Calculated properties

Be$_3$Hg$_2$Se$_3$Te$_2$ (space group Cm), +1% axial strain in the [010] direction
functional: SevenNet-0 (machine-learned potential)
strain energy: 0.356 meV per atom
uniaxial stress (+ tensile, − compressive): 0.472 GPa

zirconium niobium vanadium nitride ZrNbVN$_3$ (space group Imm2), (001) plane strained biaxially by -2.4%, remaining dimensions unchanged
functional: MACE-MPA-0 (machine-learned potential)
strain energy: 22.74 meV per atom
average of the two in-plane principal stresses (tension taken as positive): -15.09 GPa

Ru$_2$PtNiBa$_2$Ge$_4$ (space group P-4m2), (001) plane strained biaxially by +2.25%, remaining dimensions unchanged
functional: PET-MAD-S 1.6 (machine-learned potential)
strain energy: 12.56 meV per atom
average of the two in-plane principal stresses (tension taken as positive): 3.946 GPa

molybdenum tin selenide Mo$_{15}$Sn$_2$Se$_{19}$ (space group R-3c), ε$_{biax}$ = -1% in the (0001) plane
functional: HSE06
strain energy: 0.867 meV per atom
average of the two in-plane principal stresses (tension taken as positive): -0.610 GPa

Ag4Al3GaTe8 (space group Cm), -1.5% uniaxial strain along [001]
functional: SevenNet-l3i5 (machine-learned potential)
strain energy: 0.780 meV per atom
uniaxial stress (+ tensile, − compressive): -0.521 GPa

ilmenite-type NbLiO$_3$ (space group R-3), +0.75% axial strain in the [1-100] direction
functional: r2SCAN
strain energy: 0.252 meV per atom
uniaxial stress (+ tensile, − compressive): 1.182 GPa

MgIn2S4 (space group P63mc), -0.5% uniaxial strain along [1-100]
functional: rev-vdW-DF2
strain energy: 0.111 meV per atom
uniaxial stress (+ tensile, − compressive): -0.269 GPa

Co$_4$Rh$_5$Zn intermetallic (space group P4/mmm), +1% axial strain in the [100] direction
functional: PET-OMat-S (machine-learned potential)
strain energy: 0.729 meV per atom
uniaxial stress (+ tensile, − compressive): 1.810 GPa

PtPd$_4$Ag$_3$Au intermetallic (space group Imm2), sheared by +3.38% between the [001] and [100] axes
functional: EAM (force field)
strain energy: 3.501 meV per atom
shearing stress: 2.131 GPa

rubidium sodium arsenide RbNa$_5$As$_2$ (space group Immm), ε$_{biax}$ = +1% in the (010) plane
functional: PET-OMat-S (machine-learned potential)
strain energy: 0.612 meV per atom
average of the two in-plane principal stresses (tension taken as positive): 0.295 GPa

HgZn4S2Se3 (space group R3m), -2.4% biaxial strain in the (10-10) plane
functional: r2SCAN
strain energy: 9.522 meV per atom
average of the two in-plane principal stresses (tension taken as positive): -2.758 GPa

cubic Ti$_3$Sb, (001) plane strained biaxially by -2.4%, remaining dimensions unchanged
functional: PBEsol
remark: doubtful: two programs disagree under PBEsol
strain energy: 23.59 meV per atom

Cd$_3$Hg$_2$S$_4$Te (space group R3m), ε$_{biax}$ = +1.5% in the (10-10) plane
functional: r2SCAN
strain energy: 2.276 meV per atom
average of the two in-plane principal stresses (tension taken as positive): 1.028 GPa

indium gallium tungsten oxide InGaWO$_6$ (space group P-31c), -1% axial strain in the [0001] direction
functional: PET-MAD-S 1.6 (machine-learned potential)
strain energy: 0.521 meV per atom
uniaxial stress (+ tensile, − compressive): -1.492 GPa

c-TiS$_2$, ε$_{biax}$ = -1% in the (110) plane
functional: LDA
strain energy: 1.492 meV per atom
average of the two in-plane principal stresses (tension taken as positive): -1.333 GPa

Al4GaInSe6 (space group Cm, monoclinic), sheared by +3.38% between the [010] and [001] axes
functional: rev-vdW-DF2
strain energy: 0.667 meV per atom
shearing stress: 0.245 GPa